DFT results

buetschliite (K2Ca(CO3)2), at a temperature of 300 K; r²SCAN; median free path of the heat carriers 7.1 nm; thermal-conductivity-weighted median phonon lifetime 2.8 ps
Cu(HSeO3)2 in P2_1/c, at a temperature of 300 K; r2SCAN+rVV10; median free path of the heat carriers 14 nm; thermal-conductivity-weighted median phonon lifetime 6.4 ps
CoZr6Cl15 in Im-3m, at 300 K; r²SCAN; median free path of the heat carriers 58 nm; median heat-carrier speed 2.1 km s⁻¹; thermal-conductivity-weighted median phonon lifetime 23 ps
MnHC2O3 in P2_1/c, at a temperature of 300 K; r²SCAN; median free path of the heat carriers 16 nm; thermal-conductivity-weighted median phonon lifetime 5.0 ps
BaMg2Si2O7 in C2/c, at a temperature of 300 K; r²SCAN; median free path of the heat carriers 10 nm; thermal-conductivity-weighted median phonon lifetime 2.7 ps
Sc2MoO6 in P4_2/mnm, at a temperature of 300 K; r²SCAN; median free path of the heat carriers 7.5 nm; median heat-carrier speed 4.1 km s⁻¹; thermal-conductivity-weighted median phonon lifetime 1.6 ps
double perovskite Sr2AlTaO6 in Fm-3m, at 600 K; r²SCAN; median free path of the heat carriers 2.1 nm; median heat-carrier speed 3.6 km s⁻¹; thermal-conductivity-weighted median phonon lifetime 0.54 ps
CuF3 in Im-3, at a temperature of 300 K; r²SCAN; median free path of the heat carriers 17 nm; median heat-carrier speed 2.6 km s⁻¹; thermal-conductivity-weighted median phonon lifetime 6.9 ps
GeSi2O6 in C2/c, at 300 K; r²SCAN; median free path of the heat carriers 10 nm; thermal-conductivity-weighted median phonon lifetime 3.5 ps
CoP2O6 in C2/c, at a temperature of 600 K; r2SCAN+U; median free path of the heat carriers 3.4 nm; median heat-carrier speed 2.5 km s⁻¹; thermal-conductivity-weighted median phonon lifetime 1.5 ps
Ce2(CN2)N2 in P-3m1, at 300 K; r²SCAN; median free path of the heat carriers 34 nm; thermal-conductivity-weighted median phonon lifetime 11 ps
filled skutterudite ThFe4P12, at a temperature of 600 K; r²SCAN; median free path of the heat carriers 18 nm
PdSO3 in P21/m, at 600 K; r2SCAN+rVV10; median free path of the heat carriers 13 nm; thermal-conductivity-weighted median phonon lifetime 3.3 ps
Cu2(OH)3Cl in P2_1/m, at a temperature of 300 K; r2SCAN+rVV10; median free path of the heat carriers 18 nm
CaAgVO4 in Pnma, at a temperature of 300 K; r²SCAN; median free path of the heat carriers 3.6 nm; thermal-conductivity-weighted median phonon lifetime 2.0 ps
Sr2AlNbO6 in Fm-3m, at 600 K; r²SCAN; median free path of the heat carriers 2.0 nm; median heat-carrier speed 3.6 km s⁻¹; thermal-conductivity-weighted median phonon lifetime 0.52 ps